First-principles data

| compound | space group | system | theory | r_min(Li–O), charge state q = +1 [Å] | off-center displacement of Li (charge state +1) [Å] | r_min(Li–O), charge state q = 0 [Å] | off-center displacement of Li (charge state 0) [Å] | r_min(Li–O), charge state q = -1 [Å] | off-center displacement of Li (charge state -1) [Å] |
|---|---|---|---|---|---|---|---|---|---|
| orthorhombic ordered Mg0.5Zn0.5O | No. 26 | substitutional Li on the Zn site, atomically ordered alloy | HSE | 1.85 | 0.31 | 1.90 | 0.28 | 1.98 | 0.01 |